First-principles data

r²SCAN+rVV10 gives an individual Nb atom on the (100) surface of Pt a shortest distance to an Pt atom at the transition state of the lowest-barrier hop of 2.28 Å, a z_TS − z_top(clean) for the lowest-barrier hop of 1.64 Å, a Bader charge at the transition state of the lowest-barrier hop of 1.35 e and an adatom spin moment magnitude (Hirshfeld) at the lowest-barrier hopping saddle point of 0.00 μB.